formula; case; theory; remark; E_B(C 1s) (adsorbate-free surface E_vac = 0, calibrated to one experimental line) [eV]
α-cristobalite SiO2(101) with 4.9 single silanols per nm²; "C atom (in CHCuO2; bonded to H, 2 O and Cu) of the adsorbed product of the step O-Cu(hfac)* + HCOOH → O-Cu(O2CH)* + Hhfac (earlier: Cu(hfac)2 binds at O-H and loses hfac as Hhfac), coverage 0.61 per nm²"; r²SCAN ΔSCF on r²SCAN+rVV10 geometries; "its lab check passed, but had no case like this; the product may have lower forms; less sure, as electrons probably drifted into a level that the hole pulls down"; 294.51